Computed values

| compound | symmetry | theory | remark | result |
|---|---|---|---|---|
| Pt2AgGa | P4/mmm | PET-OMat-S (machine-learned potential) | - | mean atomic volume 16 Å³ per atom |
| CaZnIn | I4/mmm | WC | doubtful: it includes the strain energy of another functional's geometry | formation enthalpy -0.3 eV/atom |